Simulation summary

Crystal  Space group  System  Functional  Remark  Result
InGaZnO$_4$ in the amorphous phase  -  In atom (with a share of the trapped electrons; neighbours O at 2.15, 2.25, 2.29 and 2.31 Å; nearest metal Zn at 2.88 Å; 2.98 Å from the defect) at interstitial H (charge -1; as a hydroxyl; nearest metals Zn at 2.3 Å, Ga at 2.3 Å, Ga at 2.5 Å, Ga at 2.6 Å and Zn at 2.9 Å)  r²SCAN  such values missed their lab check, which had only other elements; a learned potential made the glass; it may ionize in a larger cell; metals trap two of the electrons, and in HSE06 such forms are almost never as stable as charge +1  quadrupole coupling C_Q of ¹¹⁵In -265 MHz; field-gradient asymmetry η 0.48
gas-phase silylation reaction CuCl + SiH$_4$ → Cu(SiH$_3$) + HCl  -  -  transition-state theory with Eckart tunneling on ωB97M-V//ωB97X-D3(BJ)  not checked against measurements  log10 of the rate constant in cm³ molecule⁻¹ s⁻¹ (100 °C, high-pressure limit) -24.7; log10 of the rate constant in cm³ molecule⁻¹ s⁻¹ (200 °C, high-pressure limit) -22.0; log10 of the rate constant in cm³ molecule⁻¹ s⁻¹ (300 °C, high-pressure limit) -20.1; log10 of the rate constant in cm³ molecule⁻¹ s⁻¹ (400 °C, high-pressure limit) -18.8
Ga$_2$O$_3$ in the amorphous phase  -  Ga atom (bonded to 5 O; 2.90 Å from the defect) at an O vacancy holding one H (charge -1; as H on metal; the missing O was bonded to 3 Ga; nearest metals Ga at 1.3 Å, Ga at 1.8 Å, Ga at 2.5 Å, Ga at 3.0 Å and Ga at 3.1 Å)  r²SCAN  such values missed their lab check; a learned potential made the glass; metals trap two of the electrons, and in HSE06 such forms are almost never as stable as charge +1  quadrupole coupling C_Q of ⁷¹Ga 16.5 MHz; field-gradient asymmetry η 0.82
gaseous Y(OH)  -  name: hydroxoyttrium  ωB97X-D3(BJ)  -  harmonic wavenumber (mode 1 of 4 in ascending order) 321 cm-1; harmonic wavenumber (mode 2 of 4 in ascending order) 333 cm-1; harmonic wavenumber (mode 3 of 4 in ascending order) 680 cm-1; harmonic wavenumber (mode 4 of 4 in ascending order) 3994 cm-1
NO on Si-terminated NbSi$_2$(10$\bar{1}$2)  -  -  detailed balance with unit sticking on RPBE//rev-vdW-DF2  the same calculation in rev-vdW-DF2 missed its lab check on binding energies; the surface itself rearranges; some starts fell apart, so it may be short-lived  log10 of the desorption rate constant in s⁻¹ (200 °C) -3.3; log10 of the desorption rate constant in s⁻¹ (300 °C) 0.2; log10 of the desorption rate constant in s⁻¹ (400 °C) 2.7
gas-phase reaction GeH3(OtBu) → GeH2 + tBuOH  -  -  transition-state theory on PBE0-D3(BJ)  not checked against measurements  log10 of the high-pressure rate constant in s⁻¹ (200 °C) -11.3; log10 of the high-pressure rate constant in s⁻¹ (300 °C) -7.0; log10 of the high-pressure rate constant in s⁻¹ (400 °C) -3.9
surface dissociation step CH$_3$Cl* + * → CH$_3$* + Cl* on Al/Sc-terminated Al$_3$Sc(111)  -  -  harmonic transition-state theory on r²SCAN+rVV10//rev-vdW-DF2  the same calculation in rev-vdW-DF2 missed its lab check on barriers  log10 of the forward rate constant in s⁻¹ (200 °C) 9.0; log10 of the forward rate constant in s⁻¹ (300 °C) 9.9; log10 of the forward rate constant in s⁻¹ (400 °C) 10.5; log10 of the backward rate constant in s⁻¹ (300 °C, per site at unit coverages) -5.9; log10 of the reaction probability per collision from the gas (300 °C) -0.3
CH$_2$CH$_2$CH$_2$CH$_2$CHCH ring adsorbed on Cu(111)  -  -  rev-vdW-DF2  this method missed its lab check  adsorption energy (negative if bound) -0.61 eV; formation energy (against CH4(g) and H2(g)) 4.62 eV
OH-terminated amorphous SiO$_2$ (4.1 OH nm⁻²)  -  reaction [CHO2]* + MoO2Cl2 → Cl* + [CHO2]MoO2Cl at a full inhibitor layer of HCOOH (bound by HCOOH + OH* → CHO2* + H2O; 4.1 per nm²), 1.45 nm² supercell, gas pressure 10 Pa  transition-state theory on r²SCAN+rVV10  not checked against measurements; an unconfirmed saddle; one patch of a glass that a learned potential made; the slab has a lower form; with estimated vibrations  log10 of the net rate per site in s⁻¹, ignoring competing reactions (250 °C) -9.6; log10 of the net rate per site in s⁻¹, ignoring competing reactions (400 °C) -7.5; log10 of the net rate per site in s⁻¹, ignoring competing reactions (550 °C) -6.1
pristine NiAl(110) against an amorphous HfO$_2$ surface carrying 6.7 OH groups per nm²  -  initial uptake of MoO2Cl2 with no inhibitor, P$_{prec}$ = 10 Pa  transition-state theory on optB88-vdW//r²SCAN+rVV10 (no better than guessing on published processes)  r2SCAN+rVV10 missed its lab check on sticking probabilities; first steps on ideal surfaces, not a film's selectivity; one patch of a glass that a learned potential made; the limits are for a further step that takes 1 s or no time; this approach missed its lab check on selectivity; uptake on NiAl(110) may be too high  lower limit of log10 of the uptake rate on NiAl(110) over that on HfO2 (550 °C) -3.6; upper limit of log10 of the uptake rate on NiAl(110) over that on HfO2 (550 °C) 0.1
MoSi2  I4/mmm  C11b structure, under a constant hydrostatic pressure of 4 GPa, in shear on (110) along [1-11], other stresses relaxed, stress and strain counted from the hydrostatic state  RPBE  -  true shear stress (at 21% shear strain) 27.8 GPa; true shear stress (at 24.5% shear strain) 28.8 GPa; true shear stress (at 28% shear strain) 28.4 GPa; true shear stress (at 31.5% shear strain) 26.3 GPa
gallium(III) nitride (GaN)  P6$_3$mc, #186  intrinsic I$_2$ fault on the (0001) plane, in-plane biaxial strain of +2% (positive = tensile)  PBEsol on r²SCAN geometries  -  step in an electron's potential energy across the fault (going towards the cation face) -0.238 eV
clean Ir(111)  -  surface Ir atom (bonded to 9 Ir, and to Cl of the adsorbate; 0.1 Å above the adsorbate-free surface's top heavy atom; one of 2 alike) beside intact adsorbed MoOCl4, surface coverage 0.98 nm⁻²  PBEsol ΔSCF on r²SCAN+rVV10 geometries  its lab check passed, but had no case like this; partly dissociated, with a bond stretched by over 18%; at best metastable, as a reacted form is lower  core-level Ir 4f7/2 binding energy (from the Fermi level, calibrated to one measured line) 60.62 eV; core-level Ir 4f7/2 binding-energy shift (relative to the substrate's own line) -0.18 eV
an O vacancy near the interface of orthorhombic Hf0.5Zr0.5O2(100) on amorphous SiO2  -  1.8 Å into the amorphous SiO2 from interface 1, total charge 0, reaction: Si-Si + H2 → Si-H + H-Si  HISS  one path at one site in one model; may include a change elsewhere in the stack; the products have a lower arrangement; not checked against measurements  energy of the final state relative to the neutral site alone and H2 in the gas 0.37 eV
amorphous SiO$_2$ containing one OH for every six silicon atoms (simulated as Si$_{36}$O$_{75}$H$_6$)  -  one H2O molecule  transition-state theory on PBE0-D3(BJ) on r²SCAN+rVV10 geometries  not checked against measurements; the glass is a bond-switching model; uncertain by an order of magnitude or more; a real film may be far more permeable; in some cells a lower path may be missing  log10 of the permeability in mol/(m s Pa) (dilute gas, 200 °C, median over 5 cells) -18.8; log10 of the permeability in mol/(m s Pa) (dilute gas, 400 °C, median over 5 cells) -17.8
Al_Si in IrSi(011) (Si termination, depth 1.5 Å)  -  crystal axes b, a, c in order of increasing length  BEEF-vdW on rescaled rev-vdW-DF2 geometries  the same calculation in rev-vdW-DF2 missed its lab check on pure metals  substitution energy (Al taken from solid Al, Si returned to solid Si) 0.30 eV; segregation energy (from the like site 4.5 Å deep, negative if this site is favored) 0.04 eV
F_O defect in a-In-Ga-Zn-O with a cation ratio of In:Ga:Zn = 4:2:3  -  charge -1, as a fluoride ion, with two electrons trapped near it, with F bonded to Zn at 2.12 Å, In at 2.14 Å, In at 2.37 Å  r²SCAN  a learned potential made the glass; in a larger cell the conduction band may take its electrons  highest harmonic wavenumber of the defect's atoms, with the host held 362 cm-1; Bader charge of that F -0.79 e
AlMe2Cl adsorbed on bare Ti(0001)  -  coverage 0.84 per nm², intact  r²SCAN+rVV10  the slab's magnetism is unchecked; the slab's magnetism is probably much exaggerated; at best metastable, as a reacted form is lower in r2SCAN+rVV10  work function change on adsorption 0.38 eV; magnitude of the adsorbate's Hirshfeld spin moment 0.30 μB
amorphous In-Ga-Zn oxide (In:Ga:Zn = 2:2:1)  -  O atom (bonded to 1 In, 1 Ga and 2 Zn at 1.91 to 2.15 Å), defect-free, quenched sample 8  r²SCAN with semicore states  such values missed their lab check; a learned potential made the glass  quadrupole coupling C_Q of ¹⁷O -3.50 MHz
gas-phase reaction AlMe2(OSiH3) → AlMe(OSiH3) + Me  -  -  ωB97M-V//PBE0-D3(BJ)  not checked against measurements  bond dissociation enthalpy at 298 K 356.9 kJ/mol; Gibbs energy of reaction at 298 K and 1 bar 318 kJ/mol; Gibbs energy of reaction at 500 K and 1 bar 291 kJ/mol; Gibbs energy of reaction at 700 K and 1 bar 263 kJ/mol
gas-phase reaction SiCl2(CH3)2 → SiCl(CH2)(CH3) + HCl  -  -  ωB97M(2)//PBE0-D3(BJ)  the same calculation in ωB97M-V missed its lab check on main-group barriers; the saddle lies below the separated products  activation enthalpy at 298 K (one step) 329.3 kJ/mol
niobium metal (Nb)  Im$\bar{3}$m, #229  cadmium at a substitutional site  r²SCAN + defect scattering theory  -  residual resistivity in the dilute limit 4.43 μΩ cm per at.%
F interstitial in 1:3:6 (In:Ga:Zn) amorphous In-Ga-Zn oxide  -  fluoride site in the -1 state, F bound to 2 Ga (1.91, 2.02 Å), E$_F$ at the CB edge, ref. ½F$_2$  HSE  a learned potential made the glass; not checked against measurements; one site in one model  formation energy (charge -1) -3.40 eV
Si–N bond cleavage in Si(OH)$_3$-NHSi(CH$_3$)$_3$ (a cluster model of SiCN) by F⁻ in aqueous solution  -  with 3 extra explicit water molecules and 1 M etchant, via an associative route  ωB97M-V/SMD//B3LYP-D4  this method missed its lab check; the change with temperature is unreliable; ωB97M-V's Si-N barriers are far below those from measured etch rates  Gibbs energy barrier at 80 °C (largest rise from the reactants or any minimum reached first) 82.0 kJ/mol; log10 of the Eyring rate per bond in s⁻¹ (80 °C, 1 mol/L of etchant) 0.7
gas-phase reaction Rh2Cl2(CO)4 → Rh2Cl2(CO)3 + CO  -  -  a collision-limit estimate on ωB97M-V//PBE0-D3(BJ) with Lindemann falloff  not checked against measurements  log10 of an upper bound on the rate constant in s⁻¹ (300 °C, in 100 Pa of N2) 1.3
aluminum nitride (AlN)  -  nitrogen antisite on the aluminum site, μ$_{tot}$(q = +2) = 0 μB, μ$_{tot}$(q = +1) = 1 μB  HISS  a lower electronic state was found; such values missed their lab check  relaxation energy (charge +2, from the geometry of charge +1) 1.34 eV; Huang Rhys factor (charge +2, from the geometry of charge +1) 18; effective phonon energy (charge +2, along the +2/+1 configuration coordinate) 71 meV; relaxation energy (charge +1, from the geometry of charge +2) 3.14 eV; Huang Rhys factor (charge +1, from the geometry of charge +2) 71; effective phonon energy (charge +1, along the +2/+1 configuration coordinate) 42 meV
the gas-phase reaction Al(CH3CH(CH2)CH3)2(iPr-amd) → AlH(CH3CH(CH2)CH3)(iPr-amd) + CH3C(CH2)CH3  -  iPr-amd: N,N'-diisopropylacetamidinate  r²SCAN+rVV10//PBE0-D3(BJ)  the same calculation in ωB97M-V missed its lab check on main-group barriers  activation enthalpy at 298 K (one step) 170.0 kJ/mol
bare alpha-Al$_2$O$_3$(0001)  -  reaction Al(HCOO)* + HCOOH(g) → Al(HCOO)2* + H* (on O) at a top Al atom (originally bonded to 3 O), 1.37 nm² surface cell  r²SCAN+rVV10  not checked against measurements  reaction energy of the ligand's uptake -3.55 eV
amorphous Si3N4 with 4.3 NH2 and 4.3 NH per nm²  -  bis(ethylcyclopentadienyl)ruthenium adsorbed on a full inhibitor layer of dichlorodimethylsilane (bound by SiMe2Cl2 + H* → SiC2H6Cl* + HCl; 2.6 per nm²), less one molecule per cell,, 1.16 nm² cell  rev-vdW-DF2//r²SCAN+rVV10  not checked against measurements; one patch of a glass that a learned potential made; the slab has a lower form  molecular adsorption energy (negative if bound) -0.82 eV
dissociation of adsorbed CH$_3$CH(CH$_3$)O into CH$_3$CHCH$_3$* and O* on Si-terminated C54 TiSi$_2$(111)  -  -  harmonic transition-state theory on r²SCAN+rVV10//rev-vdW-DF2  the same calculation in rev-vdW-DF2 missed its lab check on barriers  log10 of the forward rate constant in s⁻¹ (200 °C) 3.0; log10 of the forward rate constant in s⁻¹ (300 °C) 4.9; log10 of the forward rate constant in s⁻¹ (400 °C) 6.2; log10 of the backward rate constant in s⁻¹ (300 °C, per site at unit coverages) -1.6
isolated neutral Cr–In atom pair  -  lowest-energy state found, classical scattering from the repulsive branch, as a function of c.m. collision energy  scalar-relativistic r²SCAN  not checked against measurements  momentum-transfer cross section (at 100 eV) 4.48 Å²; momentum-transfer cross section (at 300 eV) 2.68 Å²; momentum-transfer cross section (at 1000 eV) 1.42 Å²; momentum-transfer cross section (at 3000 eV) 0.750 Å²
gas-phase reaction Al(CH3CH(CH3)O)I2 → Al(CH3CH(CH3)O)I + I  -  -  r²SCAN+rVV10//PBE0-D3(BJ)  not checked against measurements  reaction enthalpy at 298 K 323.2 kJ/mol